First-principles data

Calculations on InTiBr3 (C2/m) with r2SCAN+U+rVV10 (remark: the magnetic order is undecided) yield a maximum local moment m_max of 1.65 Bohr magnetons, a saturation magnetisation μ_0M_s of 0.16 T and a ferromagnetic stabilization energy relative to the lowest competing magnetic order of 0.0 meV per magnetic atom.

With DFT (r2SCAN), we obtain for CuCoSeCl (I212121) a maximum local moment m_max of 2.29 Bohr magnetons, a saturation magnetisation μ_0M_s of 0.00 T and a ferromagnetic stabilization energy relative to the lowest competing magnetic order of -72 meV per magnetic atom.

Calculations on VFe2B2 (Pmma) with DFT (r2SCAN) (remark: the magnetic order is undecided) yield a maximum local moment m_max of 2.83 Bohr magnetons, a saturation magnetisation μ_0M_s of 1.25 T, an abs(P(E_F)) of 4 % and a ferromagnetic stabilization energy relative to the lowest competing magnetic order of 1 meV per magnetic atom.

With DFT (r2SCAN), we obtain for Cs3Fe2S4 (P2/m) a maximum local moment m_max of 3.34 Bohr magnetons, a saturation magnetisation μ_0M_s of 0.00 T and a ferromagnetic stabilization energy relative to the lowest competing magnetic order of -214 meV per magnetic atom.

Calculations on manganese metavanadate (MnV2O6) (C2/m) with r2SCAN+U yield a maximum local moment m_max of 4.08 Bohr magnetons, a saturation magnetisation μ_0M_s of 0.00 T and a ferromagnetic stabilization energy relative to the lowest competing magnetic order of -8.5 meV per magnetic atom.

Calculations on AgFeOF2 (Ima2) with r2SCAN+U yield a maximum local moment m_max of 3.83 Bohr magnetons, a saturation magnetisation μ_0M_s of 0.00 T and a ferromagnetic stabilization energy relative to the lowest competing magnetic order of -237 meV per magnetic atom.

Calculations on EuIr4B4 (P42/n) with DFT (PBE) yield a maximum local moment m_max of 6.56 Bohr magnetons, a saturation magnetisation μ_0M_s of 0.65 T, an abs(P(E_F)) of 39 % and a ferromagnetic stabilization energy relative to the lowest competing magnetic order of 1 meV per magnetic atom.

With DFT (r2SCAN), we obtain for KFeSc2S5 (P3m1) a maximum local moment m_max of 3.33 Bohr magnetons, a saturation magnetisation μ_0M_s of 0.00 T and a ferromagnetic stabilization energy relative to the lowest competing magnetic order of -403.8 meV per magnetic atom.